Calculated properties

Crystal, Space group, Case, Functional, Remark, Result
Rb2LaLuS4, C2/m, -, PBE, -, cell volume per atom 29 Å³ per atom
InGa₃Se₄, "P3m1, trigonal", -1% biaxial strain in the (0001) plane, PBEsol+D3, -, hole effective mass (harmonic mean over directions) 0.194 m_e; total energy per atom referenced to zero strain 1.799 meV per atom; average in-plane stress (σxx + σyy)/2 (tensile > 0) -1.116 GPa
GeHfO₄, "P2₁/m, monoclinic", -, PBE, doubtful, hole effective mass (harmonic mean over directions) 4.000 m_e
CSi₃O₈, "C2/m, monoclinic", -, GW (G0W0@PBEsol), -, calculated band gap 5.1 eV
GdYN₂, "P6̄m2, hexagonal", at 5 GPa, PET-OMat-S (machine-learned potential), without LO-TO splitting, highest-frequency Γ mode without LO–TO splitting 432 cm-1
PtAu₃Sn₄, "P2/m, monoclinic", -, LDA, -, cell volume per atom 22 Å³ per atom
Sn2GeSiN4, Pmc21, -, LDA, -, mass per unit volume 6.350 g cm⁻³; mean nearest-neighbor separation 1.892 angstrom; lattice constant a 5.515 angstrom; lattice parameter b 7.527 angstrom; lattice constant c 4.966 angstrom; average nearest-neighbor distance at the 4-coordinate Sn site 2.421 angstrom
WMoS3Se, Cm, +0.75% biaxial strain in the (100) plane, r2SCAN+rVV10, -, CBM effective mass 0.57 m_e